DFT results

gaseous GeFCl3, name: trichlorofluorogermane | ωB97M-V//ωB97X-D3(BJ) | Cl 3p share of the orbital emptied by vertical ionization: 100 % | root-mean-square radius of the orbital emptied by vertical ionization: 2.3 Å
adsorbate-free α-Al$_2$O$_3$(0001), ordered monolayer of the carboxylic acid C9H18O2 (R-COOH → RCOO* + H*, R = octyl, H* on a surface anion), 3.41 molecules per nm², 2 per cell | rev-vdW-DF2 (remark: this kind of calculation missed its lab check; such changes were mostly too negative) | change in work function on coating (the step in the vacuum level, with no band bending): -0.78 eV